| crystal | space group | case | functional | remark | result |
|---|---|---|---|---|---|
| MgScPd4Sn2 | R-3m | (11-20) surface, 4.6 Å film | HSE06 | - | work function 3.9 eV |
| YAu<sub>4</sub>Zn<sub>3</sub> | R-3m, rhombohedral | (10-10) surface plane, 5.1 Å thick | PET-MAD-S 1.6 (machine-learned potential) | - | γ<sub>surf</sub> 1.0 J/m^2 |
| Zr<sub>4</sub>Cu<sub>6</sub>AlGa | Fmm2, orthorhombic | - | r²SCAN-L | doubtful: it includes the strain energy of another functional's geometry | E<sub>mix</sub> (ref. Zr<sub>2</sub>Cu<sub>3</sub>Ga and Zr<sub>2</sub>Cu<sub>3</sub>Al, both Fmmm) 0.873 meV/atom |
| Ir<sub>7</sub>Rh<sub>3</sub> | C2/m, monoclinic | (010) surface plane, 7.6 Å thick | LDA | - | density of electronic states g(E) within roughly 0.2 eV on either side of the Fermi level 1.587 states/eV per atom |
| In<sub>2</sub>BiO<sub>5</sub> | C2/c, monoclinic | - | PBEsol | doubtful: the cell's symmetry or starting geometry may have kept it from a lower structure | density of electronic states g(E) within roughly 0.4 eV on either side of the Fermi level 0.263 states/eV per atom |
| Ru<sub>3</sub>CuAl<sub>4</sub> | Pmmm, orthorhombic | neutral vacancy on the Ru sublattice (14-fold site), calculated in a cell of 32 atoms | r2SCAN | - | density of electronic states g(E) within roughly 0.4 eV on either side of the Fermi level 0.322 states/eV per atom |
| YSc<sub>2</sub>Al<sub>3</sub>N<sub>6</sub> | P-3m1, trigonal | substitutional S impurity at the N site (next to 6 Al), 1-in-24 replacement | TM | doubtful: it includes the strain energy of another functional's geometry | substitution energy 0.9 eV |
| rock-salt ZrC | Fm-3m | Sb substituting for Zr, 1 in 16 | r2SCAN | - | substitution energy 6.6 eV |